Calculated properties

| formula | case | method | remark | result |
|---|---|---|---|---|
| clean Ge(001)-(2×1) apart from the reaction site | reaction Si2H5* → SiH(SiH3)* + H* (decomposition of an adsorbed fragment; the group's H moves to a surface Ge atom that is bonded to its site, and its Si atom bonds to a surface Ge atom that is bonded to its site) at neighbouring atoms of two dimers in one row (Ge-Si2H5 and Ge-H), surface cell area 2.56 nm² | r2SCAN+rVV10 | a state with two lone dangling bonds may have a lower, spin-polarized form | bond distance of the new H-Ge bond in the product state 1.55 angstrom; bond distance of the new Si-Ge bond in the product state 2.41 angstrom |
| Gd-doped tetragonal (P42/nmc) HfO2 with Gd on 6.25% of cation sites and compensating vacancies on 1.56% of O sites | ε_xx = ε_yy = -1% referred to the polar phase's (001) plane, this phase's own lowest-energy orientation, one SQS realization, Hf30Gd2O63 | LDA | not checked against measurements; the tetragonal cell is distorted, and is tetragonal only on average | intermediate edge length of the pseudocubic cell 5.066 angstrom |
| interstitial O near the interface of amorphous HfO2 on amorphous InGaZn4O7 | 1.0 Å into the amorphous InGaZn4O7 from interface 2, bonded to 2 O at charge +2, bonded to 2 Hf + 1 Zn at charge -2 | HSE06 | one site in one model; a metastable level; the glass itself may hold the carrier; the defect moves or rebonds away from this site; this method missed its lab check; includes rebonding | E − E_V of amorphous InGaZn4O7 for the vertical +1 → 0 transition 3.06 eV; reorganisation energy released in charge state 0 after vertical charge transition from +1 2.42 eV; ΔQ = (Σ m_i ΔR_i²)^½ between charge states +1 and 0 18.6 amu^½ Å |
| reaction Ru(hfac)2(CO)2* → Ru(hfac)2(CO)* + CO* on Ru(0001) precovered with 12.6 Si per nm² | 1.59 nm² cell, hfac: hexafluoroacetylacetonate | harmonic transition-state theory on rev-vdW-DF2 | this method missed its lab check on clean surfaces' barriers; an adsorbed state may be short-lived; the layer has a lower arrangement that the search missed; the surface itself rearranges; the search may have missed a lower arrangement of the layer; may be too fast, as any rise to the separated fragments isn't counted | log10 of the forward rate coefficient in s⁻¹ at 200 °C 1.9; log10 of the forward rate coefficient in s⁻¹ at 300 °C 3.8; log10 of the forward rate coefficient in s⁻¹ at 400 °C 5.1 |